Simulation summary

r2SCAN run on IrRh2(001) (#141), 17.1 Å thick film finished: mean distance to the closest neighbouring atom = 2.658 Å, slab thickness d between the centres of the outermost atoms = 15.15 Å, shortest interatomic contact = 2.617 Å
r2SCAN run on YRhPdIn(110) (#216), 9.4 Å thick film finished: mean distance to the closest neighbouring atom = 2.771 Å, slab thickness d between the centres of the outermost atoms = 7.273 Å, shortest interatomic contact = 2.680 Å
r2SCAN run on MgZrRh(100) (#129), 13.0 Å thick film finished: mean distance to the closest neighbouring atom = 2.719 Å, slab thickness d between the centres of the outermost atoms = 11.71 Å, shortest interatomic contact = 2.574 Å
HSE06 run on CsAuC2(110) (#123), 10.0 Å thick film finished: mean distance to the closest neighbouring atom = 1.970 Å, slab thickness d between the centres of the outermost atoms = 6.776 Å, shortest interatomic contact = 1.235 Å
r2SCAN run on BaMnP2Se8 (P-3), (10-10) surface, 5.3 Å film finished: mean distance to the closest neighbouring atom = 2.388 Å, slab thickness d between the centres of the outermost atoms = 3.562 Å, shortest interatomic contact = 2.199 Å
r2SCAN run on Sc5TiIn6(001) (#71), 6.6 Å thick film finished: mean distance to the closest neighbouring atom = 3.093 Å, slab thickness d between the centres of the outermost atoms = 4.563 Å, shortest interatomic contact = 3.057 Å
HSE06 run on BiInSe3(100) (#62), 9.8 Å thick film finished: mean distance to the closest neighbouring atom = 2.689 Å, slab thickness d between the centres of the outermost atoms = 12.96 Å, shortest interatomic contact = 2.569 Å
r2SCAN+D3(BJ) run on Po3Bi2 (#166), freestanding sheet, 2L finished: mean distance to the closest neighbouring atom = 3.179 Å, height difference Δz between the highest and lowest atoms = 18.31 Å, average layer spacing d_avg = 10.56 Å